First-principles data

crystal, case, functional, remark, result
F/GaN(0001) at θ = 0.75 F per surface Ga, surface N atom (bonded to 4 Ga; 2.6 Å below the surface's top heavy atom; one of 5 alike), HSE06 ΔSCF on r²SCAN+rVV10 geometries, "its lab check passed, but had no case like this; the slab has an unscreened polarization field", "N 1s core ionization energy (vacuum-level reference, calibrated using one measured peak) 403.95 eV"
α-cristobalite SiO2(101) with 4.9 single silanols per nm², "N atom (bonded to 2 C and Al) of intact adsorbed Al(NMe2)3, coverage 0.61 per nm²", r²SCAN ΔSCF on r²SCAN+rVV10 geometries, "its lab check passed, but had no case like this; at best metastable, as a reacted form is lower", BE(N 1s) relative to E_vac of the surface prior to adsorption (single-line experimental calibration) 403.23 eV
β-Si3N4(0001) with 6.0 NH2 and 6.0 NH per nm², "surface N atom (bonded to 2 H and Si, and to Mg of the adsorbate; level with the adsorbate-free surface's top heavy atom; one of 2 alike) beside the adsorbed product of the step N-H* + MgCp2 → N-Mg(C5H5)* + CpH, coverage 0.67 per nm²", HSE06 ΔSCF on r²SCAN+rVV10 geometries, "its lab check passed, but had no case like this; the product may have lower forms", BE(N 1s) relative to E_vac of the surface prior to adsorption (single-line experimental calibration) 402.45 eV; binding energy offset of the nitrogen 1s photoemission peak from the substrate's own peak 2.01 eV
"bare CoSi2(111), ending in a Si-Co-Si trilayer", "N atom (bonded to 2 C and Hf) of intact adsorbed Hf(NMe2)4, coverage 0.91 per nm²", PBEsol ΔSCF on r²SCAN+rVV10 geometries, "its lab check passed, but had no case like this; the hole is probably overscreened in this small cell", Fermi-referenced N 1s XPS binding energy calibrated to a single measured peak 398.36 eV
clean (100) surface of silicon with p(2×2) ordering of buckled dimers, "N atom (bonded to H and 2 C, and to Si of the surface) of intact adsorbed HNMe2, coverage 0.85 per nm²", r²SCAN ΔSCF on r²SCAN+rVV10 geometries, -, BE(N 1s) relative to E_vac of the surface prior to adsorption (single-line experimental calibration) 406.36 eV
bare (111)-oriented iridium surface, "N atom (bonded to N and C, and to Ir of the surface) of intact adsorbed benzotriazole, coverage 0.98 per nm²", r²SCAN ΔSCF on r²SCAN+rVV10 geometries, "its lab check passed, but had no case like this", Fermi-referenced N 1s XPS binding energy calibrated to a single measured peak 398.68 eV
"O-precovered Ru(0001) (0.25 ML, hcp sites, 2×2)", "N atom (in H3N2; bonded to 2 H and N, and to Ru of the surface) of the adsorbed product of the step N2H4 → NHNH2* + H* (N2H4 dissociates at a bond to H), coverage 0.99 per nm²", PBEsol ΔSCF on r²SCAN+rVV10 geometries, the product may have lower forms, Fermi-referenced N 1s XPS binding energy calibrated to a single measured peak 400.65 eV
ZrN(100) (clean surface), surface N atom (bonded to 6 Zr; 2.3 Å below the surface's top heavy atom; one of 13 alike), r²SCAN ΔSCF on r²SCAN+rVV10 geometries, "its lab check passed, but had no case like this", "Fermi-referenced N 1s XPS binding energy calibrated to a single measured peak 397.50 eV; binding energy offset of the nitrogen 1s photoemission peak from the substrate's own peak 0.20 eV; N 1s core-level shift excluding final-state screening, relative to the same line of the substrate 0.22 eV; final-state relaxation term in BE(N 1s) − BE(substrate N 1s) -0.02 eV"
hydroxylated m-HfO2(-111) with terminal and bridging OH coverages of 2.3 and 2.3 nm⁻², "N atom (bonded to 3 C, and to Hf of the surface) of intact adsorbed NEt3, coverage 0.76 per nm²", PBEsol ΔSCF on r²SCAN+rVV10 geometries, "its lab check passed, but had no case like this", BE(N 1s) relative to E_vac of the surface prior to adsorption (single-line experimental calibration) 404.68 eV
a-HfO2-coated a-InGaZn4O7, "added N atom (bonded to 1 H at 1.02 Å, 1 Ga at 1.91 Å, 1 Zn at 2.02 Å and 1 Hf at 2.16 Å; 0.7 Å into the amorphous InGaZn4O7 from the interface) at an O vacancy with added NH (charge 0; 1.2 Å into the amorphous InGaZn4O7 from the interface) in a stack", HSE06 ΔSCF, atoms' shifts narrowly missed their lab check; one small model of the interface, "N 1s core-electron binding energy (CEBE) relative to Ev of amorphous InGaZn4O7, after one-point calibration to experiment 394.79 eV"
pristine (001) facet of C54-type TiSi2, "N atom (bonded to N, and to Si and Ti of the surface) of intact adsorbed N2O, coverage 0.64 per nm²", PBEsol ΔSCF on r²SCAN+rVV10 geometries, "its lab check passed, but had no case like this; the thin slab distorts; the surface is metastable, as it has a lower form; at best metastable, as a reacted form is lower", Fermi-referenced N 1s XPS binding energy calibrated to a single measured peak 397.62 eV
TiN(100) (clean surface), "N atom (bonded to 2 C and Si) of intact adsorbed SiH3(NiPr2), coverage 0.86 per nm²", RPBE ΔSCF on r²SCAN+rVV10 geometries, "its lab check passed, but had no case like this; the hole is probably overscreened in this small cell", Fermi-referenced N 1s XPS binding energy calibrated to a single measured peak 399.23 eV; binding energy offset of the nitrogen 1s photoemission peak from the substrate's own peak 2.01 eV